Calculated properties

When triclinic CuC10N2H8I2Cl2 (space group P-1, #2) is calculated with r²SCAN+rVV10, the distance to the convex hull is 301 meV atom⁻¹, the cohesive energy per atom is 4.66 eV/atom, the D_calc is 2.73 g/cm3 and the formation energy with SOC is -0.057 eV/atom. In experiments on K(H2SeO3)(HSeO3) (Pbcn), the optical gap is 4.9 eV (single crystal, 298 K, approximate value, optical absorption edge). When monoclinic K(H2SeO3)(HSeO3) (space group P21/c, #14) is calculated with HSE06 hybrid DFT, the theoretical band-gap energy is 5.95 eV. We ran r2SCAN meta-GGA on cubic Cs4Na3CeF12 (space group Im-3m, #229) and found that its F 2p orbital occupancy per atom is 5.6 and its occupied F 2p band centre relative to EF is -1.74 eV. We ran r2SCAN meta-GGA on hexagonal YbGaAl (space group P63/mmc, #194) and found that its Vzz(Ga) is 5.39 ×10²¹ V/m², its electric field gradient asymmetry η at the gallium nucleus is 0.00, its magnitude of the Ga quadrupole coupling constant is 22.3 MHz, its max. NQR freq. (Ga) is 11.2 MHz, its Vzz(Al) is 2.46 ×10²¹ V/m² and its electric field gradient asymmetry η at the aluminum nucleus is 0.00. We ran r2SCAN meta-GGA on tetragonal Mn2CuGa4 (space group I4/mmm, #139) and found that its mean atoms-in-molecules (AIM) basin volume for Mn is 12.4 Å3, its mean atoms-in-molecules (AIM) basin volume for Cu is 13.7 Å3 and its mean atoms-in-molecules (AIM) basin volume for Ga is 16.6 Å3. When Mg2NiZn2 (space group C2/c) is calculated with r2SCAN meta-GGA, the shear elastic modulus is 29.1 GPa, the elastic modulus (E) is 77.1 GPa, the ν is 0.32, the D_calc is 5.01 g/cm3, the B is 72.1 GPa and the elastic anisotropy index Aᵁ is 1.3. When MnP-type PtGe is calculated with r2SCAN meta-GGA, the unscreened free-electron (Drude) plasma energy is 4.54 eV, the lowest of the three principal unscreened plasma energies is 4.27 eV, the lowest plasmon energy is 19.15 eV, the solar absorptance of an opaque sample is 46 %, the visible transmittance T_vis at a film thickness of 10 nm is 21 % and the width of the photon-energy range with hyperbolic dispersion is 0.00 eV. When orthorhombic BaAl2Sn2 (space group Pnma, #62) is calculated with r2SCAN meta-GGA, the ħω_p is 1.75 eV, the root-mean-square Fermi velocity is 5.01 ×10⁵ m/s, the electrical resistivity times electron MFP is 85.0 ×10⁻¹⁶ Ω m², the minimum plasma frequency is 1.16 eV, the Drude plasma energy (maximum over directions) is 2.43 eV and the resistivity × MFP along the best axis is 47.3 ×10⁻¹⁶ Ω m².